First-principles data

r2SCAN gives the F-O pair (F off-centre on a vacant Al site and interstitial O) in Al (space group Fm-3m) (108-site supercell, 2.66 Å apart, sharing 1 host neighbour, F beside 3 Al, O beside 4 Al) a shortest O-Al distance of 1.85 Å.
r2SCAN gives oxygen trapped by the ruthenium vacancy in AlRu (space group No. 221) (O with 2 Al and 3 Ru neighbors) a shortest O-Al distance of 1.78 Å, a shortest O-Ru distance of 2.14 Å, a distance of O from the nearest ideal Al site (an occupied one) of 1.49 Å and a distance of O from the nearest vacated Ru site of 2.1 Å.